Simulation summary

ωB97M-V/SMD//B3LYP-D4 run on the first intermediate in the aqueous cleavage of the Sc-O bond of ScCl2(H2O)-OSc(OH)2(H2O) (a cluster model of Sc2O3) by H3PO4, 3 further explicit waters, etchant at 1 mol/L, a path on which the metal first binds the new group; at this point: with the bond whole and a new group other than water on the metal finished: Sc-O WBO (bond to leaving group) = 0.51, intrinsic atomic orbital (IAO) charge on the Sc center = 1.16 e, q_IAO(leaving O) = -0.80 e
PBEsol at r2SCAN's lattice run on zinc-blende InP (F-43m), Mg on In's site next to N on P's site, charge -1, C3v symmetry, local vibrational mode: the highest of 4, mainly a stretch of Mg-N finished: vibrational wavenumber in the harmonic approximation using a cell with 64 sites and a single k point = 444 cm⁻¹
HSE06 run on monoclinic HfO2 (P21/c), Si on Hf's site next to W on Hf's site, charge -1, spin 1/2, about C1 symmetry, nucleus: O with 2 Hf at 2.03 to 2.09 Å and 1 W at 2.09 Å, 2.09 Å from the atom with the most spin (remark: may be spin-contaminated) finished: smallest-magnitude principal value of the ¹⁷O hyperfine tensor = -6.00 MHz, intermediate-magnitude principal value of the ¹⁷O hyperfine tensor = 6.03 MHz, ¹⁷O principal hyperfine coupling constant (largest in magnitude) = 13.6 MHz, core spin-polarisation contribution to A_iso(¹⁷O) = 4.15 MHz
HSE06 on r2SCAN geometries run on amorphous In-Ga-Zn oxide (In:Ga:Zn = 5:1:3), O atom (bonded to 2 In and 1 Ga; 3.23 Å from the defect) at an O vacancy (charge +2; the missing O was bonded to 2 In and 2 Zn; nearest metals Zn at 1.8 Å, Zn at 2.0 Å, In at 2.4 Å, In at 2.4 Å and Ga at 3.1 Å) (remark: such values missed their lab check; a learned potential made the glass; includes a lasting rearrangement of the glass) finished: ¹⁷O quadrupolar coupling constant C_Q = 4.69 MHz
HSE06 run on α-SnO (P4/nmm, #129), interstitial silicon, chemical potentials referenced to the elemental phases (remark: an unsure finite-size correction; a lower state may be missing; not checked against measurements) finished: ΔHf (EF = E_VBM + Eg/2) = 1.40 eV, stable charge state q at midgap EF = 2 e, energy of formation for net charge +2 with the electron chemical potential at the VBM = 1.07 eV
r2SCAN run on bixbyite In2O3 (Ia-3), N on O's site next to N on O's site, charge +1, C2 symmetry, atom: the other of the defect's two N, with 1 N, 3 In and 1 O as neighbours finished: single-atom spring constant k_max along the stiffest direction with all other atoms clamped = 27.8 eV/Å², intermediate principal value of the onsite force-constant tensor Φii (all other atoms clamped) = 9.82 eV/Å², on-site force constant along the softest direction (all other atoms fixed) = 9.60 eV/Å²
rev-vdW-DF2 run on bare NiAl(110), ordered monolayer of the thiol C6HF5S (R-SH → RS* + ½ H2, R = pentafluorophenyl) (remark: not checked against measurements; a small difference, which magnifies errors) finished: ΔE per added molecule (2.89 → 3.46 molecules/nm², ΔE < 0 favorable) = -1.3 eV, ΔE per added molecule (3.46 → 4.33 molecules/nm², ΔE < 0 favorable) = -0.8 eV
ωB97M-V/SMD//B3LYP-D4 run on Si–O bond cleavage in SiF₃-OSiH₃ (a cluster model of SiO₂) by HF₂⁻ in aqueous solution, etchant at 1 mol/L, no additional explicit waters, associative path (remark: this method missed its lab check; the change with temperature is unreliable; with so few waters the barrier may be far off) finished: largest free energy barrier at 80 °C measured from the reactants or any preceding minimum = 61.5 kJ/mol, log10(k_Eyring/s⁻¹) per bond at 80 °C with 1 mol/L etchant = 3.8
transition-state theory on RPBE with PBEsol's prefactor run on Zn/Ru(0001) (single adatom, B step, triangular microfacet) (remark: the same calculation in r2SCAN+rVV10 missed its lab check on barriers) finished: hop frequency per pathway on the terrace at 25 °C = 8.2e+10 s⁻¹
RPBE run on Nb substituting for Al at the Σ5 (310)[001] symmetric tilt grain boundary in RhAl with the CsCl structure, solute concentration at the boundary of 1 atom/0.84 nm² (remark: not checked against measurements) finished: Rice-Wang ΔW_sep per solute, no solute migration to a better surface site after cleavage (< 0 embrittling) = 0.40 eV
transition-state theory on RPBE run on a single W adatom on Al(111) with In in a quarter of its top layer (remark: not checked against measurements; the search for paths was incomplete; a lower route may have been missed; the adatom is metastable, as it's lower once it enters or rearranges the surface; a saddle lies slightly off the traced path; functionals disagree on its spin; the added element's arrangement is assumed; the prefactor is assumed, and may be tenfold off) finished: Γ_hop per path in the easiest direction at 25 °C = 0.79 s⁻¹, Γ_hop per path in the easiest direction at 100 °C = 390 s⁻¹, Γ_hop per path in the easiest direction at 250 °C = 490000 s⁻¹, Γ_hop per path in the easiest direction at 400 °C = 2.7e+07 s⁻¹
r2SCAN ΔSCF run on amorphous oxide with a metal composition of In:Ga:Zn = 3:1:1, In atom (neighbours O at 2.15, 2.18, 2.21, 2.23, 2.24 and 2.29 Å; nearest metal Zn at 3.14 Å; 2.35 Å from the defect) at interstitial H (charge +1; as a hydroxyl; nearest metals In at 2.4 Å, Zn at 2.5 Å, Zn at 2.6 Å, In at 2.6 Å and In at 2.6 Å) (remark: not checked against measurements; a learned potential made the glass; without the cell's charged background, about 0.2 eV higher per unit of positive charge) finished: In 3d core-level shift (CLS) from the mean In binding energy in the pristine film = 0.30 eV
optB86b-vdW on r2SCAN geometries run on Nb4N3 (I4/mmm), dissolved Fe, rich limits set by the pure elements or spontaneous vacancies, ignoring other compounds (remark: not checked against measurements) finished: equilibrium Ea for interstitial diffusion from the ground-state site, Nb-rich = 3.77 eV, equilibrium Ea for interstitial diffusion from the ground-state site, N-rich = 5.78 eV
DD-r2SCAN run on HfZrO4 (Pc), C on O's site, on the O site with 2 Hf + 2 Zr neighbours at a mean 2.19 Å, net spin 0 μB at charge +2 and 1 μB at charge +1, in a metastable form at charge +2 (remark: one charge is never the lowest (negative U); the host also self-traps holes; such values missed their lab check) finished: classical (Franck-Condon) emission energy for radiative hole capture at charge +1 = 1.64 eV, vertical hole photoionization energy of the defect in charge state +2 = 4.45 eV
LAK on r2SCAN geometries run on amorphous oxide with a metal composition of In:Ga:Zn = 2:1:2, Ga atom (bonded to 4 O; 3.58 Å from the defect) at interstitial H (charge -1; as a hydroxyl; nearest metals Zn at 2.6 Å, Zn at 2.7 Å, In at 2.7 Å, Ga at 3.0 Å and Zn at 3.2 Å) (remark: such values missed their lab check; a learned potential made the glass; it may ionize in a larger cell; metals trap two of the electrons, and in HSE06 such forms are almost never as stable as charge +1; includes a lasting rearrangement of the glass) finished: C_Q(⁷¹Ga) = 7.7 MHz
a mean-field microkinetic model on r2SCAN+rVV10//rev-vdW-DF2 (worse than guessing on published processes) run on thermal ALD of MoSi2 on Si-terminated hexagonal MoSi2(10-11) from MoBr4, then SiH3N(CH3)2, doses: 10 Pa for 2 s then 100 Pa for 10 s, with 5 s purges (remark: this model missed its lab check; growth from the precursor alone may be false; some by-products' volatility is assumed; saturation is unsure, as dense layers rebuild the surface; self-limited growth, off the film's composition, with solid C favoured; the outcome rests on a by-product's vapour pressure, which is very unsure) finished: net Mo atom uptake per ALD cycle at 400 °C = 1.0 atoms/nm², net Si atom uptake per ALD cycle at 400 °C = 0.54 atoms/nm²